Sc2Pd2Pb (space group P4/mbm), -1.5% biaxial strain in the (110) plane; HSE06 (remark: doubtful); density of states within about 0.2 eV of the Fermi energy: 0.326 states/eV per atom
Cr2MoGe (space group Ama2); WC; density of states within about 0.2 eV of the Fermi energy: 0.716 states/eV per atom